DFT results

Within r2SCAN+rVV10, BiCo₂Ir [P2₁/m] is found to have an atomic volume of 16.7 Å³ per atom.